First-principles data

| compound | functional | enthalpy of formation [eV atom⁻¹] | experimental value |
|---|---|---|---|
| MoSi2-type AlAu2 | PET-OMat-S (machine-learned potential) | -0.32 | AlAu2 (phase not stated): formation enthalpy = -25 kcal/mol, or -0.361 eV/atom (298 K) |